Calculated properties

We ran r2SCAN meta-GGA on Sr2Pt5Zn5 [Pmmm] and found that its DOS at E_F with SOC is 0.32 per eV per atom.

We ran r2SCAN meta-GGA on K2Pb2O3 [I213] and found that its electric field gradient (EFG) V_zz at oxygen nuclei is 9.49 ×10²¹ V/m², its (V_xx − V_yy)/V_zz at the O site is 0.06, its O quadrupolar coupling constant C_Q (absolute value) is 5.88 MHz and its highest NQR transition frequency for O is 1.76 MHz.

When monoclinic BaVWO6 [C2, No. 5] is calculated with r2SCAN+U, the ρ_calc is 5.87 g cm⁻³.

When monoclinic Y3Co2Ga4 [C2/m, No. 12] is calculated with r2SCAN meta-GGA, the 4p-projected electron count per Ga site in the occupied bands is 2.4 and the occupied Ga 4p band centre relative to E_F is -2.22 eV.

When rhombohedral Tl2TiW3O12 [R-3m, No. 166] is calculated with r2SCAN meta-GGA, the calculated minimum vertical band gap in the presence of SOC is 2.94 eV.

We ran r2SCAN meta-GGA on cubic Ra2PbTeO6 [Fm-3m, No. 225] and found that its formation energy relative to the convex hull is 0.0 meV atom⁻¹, its E_coh per atom is 4.56 eV per atom, its ρ_calc is 8.74 g cm⁻³ and its formation energy with SOC is -2.011 eV per atom.

We ran r2SCAN+rVV10 on tetragonal BaCaBiH [P4/nmm, No. 129] and found that its average Bader volume per Ba atom is 30.1 Å3, its average Bader volume per Ca atom is 16.6 Å3, its average Bader volume per Bi atom is 59.4 Å3 and its average Bader volume per H atom is 13.6 Å3.

We ran r2SCAN+U on trigonal Fe2O(CO3)2 [P321, No. 150] and found that its spacing between the uppermost valence band and the next one of like spin is 0.00 eV.